Simulation summary

| crystal | theory | remark | result | experimental value |
|---|---|---|---|---|
| In0.125Ga0.875As0.625Sb0.375/GaSb0.5625As0.4375 heterojunction on InP(001) | HSE06 + spin-orbit coupling | - | conduction band discontinuity ΔE_c (positive if higher in GaSb0.5625As0.4375) 0.190 eV; valence band discontinuity ΔE_v (positive if higher in In0.125Ga0.875As0.625Sb0.375) -0.0933 eV; theoretical energy gap of In0.125Ga0.875As0.625Sb0.375 0.596 eV; theoretical energy gap of GaSb0.5625As0.4375 0.693 eV | - |
| GaSb0.3125As0.6875/Al0.875In0.125As heterojunction on AlAs(001) | HSE06 + spin-orbit coupling | - | conduction band discontinuity ΔE_c (positive if higher in Al0.875In0.125As) 0.0867 eV; valence band discontinuity ΔE_v (positive if higher in GaSb0.3125As0.6875) 0.903 eV; theoretical energy gap of GaSb0.3125As0.6875 0.900 eV; theoretical energy gap of Al0.875In0.125As 1.89 eV | - |
| Sn0.125Ge0.875/Ge0.625Si0.375 heterojunction on Sn0.125Ge0.875(001) | HSE06 + spin-orbit coupling | - | conduction band discontinuity ΔE_c (positive if higher in Ge0.625Si0.375) -0.0732 eV; valence band discontinuity ΔE_v (positive if higher in Sn0.125Ge0.875) 0.197 eV; theoretical energy gap of Sn0.125Ge0.875 0.268 eV; theoretical energy gap of Ge0.625Si0.375 0.392 eV | - |
| Ga0.4375In0.5625As/AlSb0.5As0.5 heterojunction on In0.625Al0.375As(001) | HSE06 + spin-orbit coupling | - | conduction band discontinuity ΔE_c (positive if higher in AlSb0.5As0.5) 0.918 eV; valence band discontinuity ΔE_v (positive if higher in Ga0.4375In0.5625As) 0.0926 eV; theoretical energy gap of Ga0.4375In0.5625As 0.540 eV; theoretical energy gap of AlSb0.5As0.5 1.55 eV | - |
| Al0.8125Ga0.1875As0.3125P0.6875/ZnSe0.75S0.25 heterojunction on GaAs0.375P0.625(110) | HSE06 + spin-orbit coupling | this method failed a lab check: barrier for electrons | conduction band discontinuity ΔE_c (positive if higher in ZnSe0.75S0.25) 0.0596 eV | - |
| BaTi0.75Hf0.25O3/Ba0.5Pb0.5Zr0.75Ge0.25O3 heterojunction on BaTi0.75Hf0.25O3(001) | a dielectric-dependent hybrid + spin-orbit coupling | this method failed a lab check: barrier for electrons | conduction band discontinuity ΔE_c (positive if higher in Ba0.5Pb0.5Zr0.75Ge0.25O3) 1.58 eV | - |
| In0.25Ga0.75As0.125Sb0.875/In0.125Al0.625Ga0.25As0.1875Sb0.8125 heterojunction on GaSb(001) | HSE06 + spin-orbit coupling | - | conduction band discontinuity ΔE_c (positive if higher in In0.125Al0.625Ga0.25As0.1875Sb0.8125) 0.589 eV; valence band discontinuity ΔE_v (positive if higher in In0.25Ga0.75As0.125Sb0.875) 0.351 eV; theoretical energy gap of In0.25Ga0.75As0.125Sb0.875 0.361 eV; theoretical energy gap of In0.125Al0.625Ga0.25As0.1875Sb0.8125 1.30 eV | - |
| Si/Ge heterojunction on Si(001) | HSE06 + spin-orbit coupling | - | conduction band discontinuity ΔE_c (positive if higher in Ge) 0.392 eV; valence band discontinuity ΔE_v (positive if higher in Si) -1.06 eV; theoretical energy gap of Si 1.12 eV; theoretical energy gap of Ge 0.455 eV | the interface of Ge with Si: conduction band offset = 0.15 eV (in size, n-n heterojunction, mostly alloyed junctions, I-V and C-V); the interface of Si with Ge: valence band offset = 0.21 eV (in size, capacitance-voltage) |
| In0.4375Ga0.5625As0.5625P0.4375/Ga0.5In0.5P heterojunction on GaAs(001) | HSE06 + spin-orbit coupling | - | conduction band discontinuity ΔE_c (positive if higher in Ga0.5In0.5P) 0.287 eV; valence band discontinuity ΔE_v (positive if higher in In0.4375Ga0.5625As0.5625P0.4375) 0.372 eV; theoretical energy gap of In0.4375Ga0.5625As0.5625P0.4375 1.28 eV; theoretical energy gap of Ga0.5In0.5P 1.94 eV | - |
| GaSb0.375As0.625/In0.5Ga0.5As0.875Sb0.125 heterojunction on In0.375Al0.625As(001) | HSE06 + spin-orbit coupling | - | conduction band discontinuity ΔE_c (positive if higher in In0.5Ga0.5As0.875Sb0.125) -0.390 eV; valence band discontinuity ΔE_v (positive if higher in GaSb0.375As0.625) 0.104 eV; theoretical energy gap of GaSb0.375As0.625 0.766 eV; theoretical energy gap of In0.5Ga0.5As0.875Sb0.125 0.481 eV | - |
| In0.25Ga0.75As0.25Sb0.75/In0.5625Al0.4375As0.5625Sb0.4375 heterojunction on InAs(001) | HSE06 + spin-orbit coupling | - | conduction band discontinuity ΔE_c (positive if higher in In0.5625Al0.4375As0.5625Sb0.4375) 0.160 eV; valence band discontinuity ΔE_v (positive if higher in In0.25Ga0.75As0.25Sb0.75) 0.398 eV; theoretical energy gap of In0.25Ga0.75As0.25Sb0.75 0.347 eV; theoretical energy gap of In0.5625Al0.4375As0.5625Sb0.4375 0.905 eV | - |
| Ga0.1875In0.8125As/InP heterojunction on InP(001) | HSE06 + spin-orbit coupling | - | conduction band discontinuity ΔE_c (positive if higher in InP) 0.429 eV; valence band discontinuity ΔE_v (positive if higher in Ga0.1875In0.8125As) 0.534 eV; theoretical energy gap of Ga0.1875In0.8125As 0.421 eV; theoretical energy gap of InP 1.38 eV | - |
| Ge/Si on Si0.875Sn0.125(001) | HSE06 + spin-orbit coupling | - | conduction band discontinuity ΔE_c (positive if higher in Si) -0.703 eV; valence band discontinuity ΔE_v (positive if higher in Ge) 0.717 eV; theoretical energy gap of Ge 0.694 eV; theoretical energy gap of Si 0.708 eV | the interface of Ge with Si: conduction band offset = 0.16 eV (in size, average, amorphous or crystalline overlayers on (111), photoemission); the interface of Si with Ge: valence band offset = 0.21 eV (in size, capacitance-voltage) |
| AgNbO3/CaHfO3 heterojunction on KTaO3(001) | a dielectric-dependent hybrid + spin-orbit coupling | this method failed a lab check: barrier for electrons | conduction band discontinuity ΔE_c (positive if higher in CaHfO3) 3.23 eV | - |
| Ga0.375Al0.625N/Al0.875In0.125N heterojunction on AlN(0001) | HSE06 + spin-orbit coupling | - | conduction band discontinuity ΔE_c (positive if higher in Al0.875In0.125N) -0.179 eV; theoretical energy gap of Ga0.375Al0.625N 4.69 eV; theoretical energy gap of Al0.875In0.125N 4.46 eV | - |
| GaSb0.75As0.25/GaAs heterojunction on In0.3125Ga0.6875As(001) | HSE06 + spin-orbit coupling | - | conduction band discontinuity ΔE_c (positive if higher in GaAs) -0.378 eV; valence band discontinuity ΔE_v (positive if higher in GaSb0.75As0.25) 0.640 eV; theoretical energy gap of GaSb0.75As0.25 0.692 eV; theoretical energy gap of GaAs 0.954 eV | - |